Simulation summary

- rhombohedral SrMnF6 in R-3m, (11-20)-oriented surface, film 3.6 angstroms in thickness: PET-OMat-S (machine-learned potential) surface energy 0.19 J/m²
- orthorhombic InGaP2 in Pmc2_1, (110)-oriented surface, film 10.3 angstroms in thickness: r²SCAN surface energy 0.67 J/m²
- orthorhombic Ta3Mo in Pmma, (100)-oriented surface, film 6.9 angstroms in thickness: optPBE-vdW (remark: doubtful: it includes the strain energy of another functional's geometry) surface energy 2.63 J/m²
- tetragonal Zr2Co2Au in P4/mbm, (101)-oriented surface, film 10.3 angstroms in thickness: r²SCAN surface energy 1.92 J/m²
- TiTaAlN in P-6m2, (11-20) surface, 4.5 Å film: r2SCAN+SOC (remark: doubtful: it includes the strain energy of another functional's geometry) surface energy 2.33 J/m²
- Ga3Al2As4Sb in Cm, (010) surface, 6.1 Å film: r²SCAN surface energy 0.76 J/m²
- rhombohedral KRhTe2 in R3m, (11-20)-oriented surface, film 6.1 angstroms in thickness: SevenNet-l3i5 (machine-learned potential) surface energy 0.32 J/m²
- monoclinic TiV5 in C2/m, (110)-oriented surface, film 14.5 angstroms in thickness: r²SCAN surface energy 2.57 J/m²
- tetragonal Au3Ag in I4/mmm, (100)-oriented surface, film 8.1 angstroms in thickness: HISS (remark: doubtful: it includes the strain energy of another functional's geometry) surface energy 1.00 J/m²
- tetragonal Y5RhAu4 in P4/mmm, (101)-oriented surface, film 10.3 angstroms in thickness: vdW-DF (remark: doubtful: it includes the strain energy of another functional's geometry) surface energy 1.44 J/m²
- TaNi5 in C2/m, (100) surface, 11.4 Å film: PET-OMat-S (machine-learned potential) surface energy 2.37 J/m²
- orthorhombic Zn3SSeTe in Imm2, (100)-oriented surface, film 8.1 angstroms in thickness: PET-OMat-S (machine-learned potential) surface energy 0.26 J/m²
- PdNi2Al3 in P4/mmm, (101) surface, 11.1 Å film: DFT-LDA (remark: doubtful: it includes the strain energy of another functional's geometry) surface energy 2.30 J/m²
- anti-K2NiF4-type K4OBr2, (100)-oriented surface, film 10.2 angstroms in thickness: HSEsol+SOC (remark: doubtful: it includes the strain energy of another functional's geometry) surface energy 0.19 J/m²
- tetragonal La2Cu2Ga in P4/mbm, (101)-oriented surface, film 5.2 angstroms in thickness: GGA-PBEsol surface energy 1.03 J/m²
- tetragonal Ba2Ag6As5 in I4/mmm, (101)-oriented surface, film 4.5 angstroms in thickness: GGA-PBEsol surface energy 0.58 J/m²
- orthorhombic NbRu5 in Cmmm, (100)-oriented surface, film 5.7 angstroms in thickness: PET-OMat-S (machine-learned potential) surface energy 2.89 J/m²
- hexagonal NbIr3 in P6_3/mmc, (10-10)-oriented surface, film 9.6 angstroms in thickness: r²SCAN surface energy 3.07 J/m²
- SrGeN2 in P21/c, (001) surface, 13.1 Å film: optB88-vdW (remark: doubtful: it includes the strain energy of another functional's geometry) surface energy 1.34 J/m²
- Sc4ZrAg in P4/mmm, (101) surface, 9.3 Å film: HSEsol (remark: doubtful: it includes the strain energy of another functional's geometry) surface energy 1.53 J/m²
- trigonal BaMg2FeH8 in P-3m1, (10-10)-oriented surface, film 3.9 angstroms in thickness: GGA-PBEsol surface energy 0.55 J/m²
- monoclinic Hf2PdSi2 in C2/m, (100)-oriented surface, film 13.4 angstroms in thickness: PET-OMat-S (machine-learned potential) surface energy 1.87 J/m²
- tetragonal B3N2As in I-4m2, (100)-oriented surface, film 5.7 angstroms in thickness: r²SCAN surface energy 0.66 J/m²
- tetragonal Ni3GeSe4 in I-42m, (100)-oriented surface, film 8.1 angstroms in thickness: HSE (remark: doubtful: it includes the strain energy of another functional's geometry) surface energy 0.49 J/m²
- rhombohedral Pb3SnO6 in R-3, (11-20)-oriented surface, film 11.9 angstroms in thickness: r2SCAN+rVV10 (remark: doubtful: it includes the strain energy of another functional's geometry) surface energy 1.10 J/m²
- PdCu3 in P63/mmc, (10-10) surface, 9.0 Å film: GGA-PBEsol surface energy 1.72 J/m²
- RuSn4 in Ccce, (110) surface, 5.5 Å film: HSE (remark: doubtful: it includes the strain energy of another functional's geometry) surface energy 0.63 J/m²
- Pt4Cu5Al in P-1, (001) surface, 11.5 Å film: HSEsol (remark: doubtful: it includes the strain energy of another functional's geometry) surface energy 2.04 J/m²
- monoclinic Sr2PdAg in P2_1/m, (010)-oriented surface, film 9.2 angstroms in thickness: r²SCAN surface energy 0.67 J/m²
- TiCoAl in Cmcm, (110) surface, 10.9 Å film: HSE (remark: doubtful: it includes the strain energy of another functional's geometry) surface energy 2.57 J/m²
- cubic Mn2FeGa in Fm-3m, (110)-oriented surface, film 6.1 angstroms in thickness: SOGGA (remark: doubtful: it includes the strain energy of another functional's geometry) surface energy 2.37 J/m²
- tetragonal CaRh2GeP in I4mm, (100)-oriented surface, film 8.0 angstroms in thickness: r2SCAN+D3(BJ) surface energy 1.73 J/m²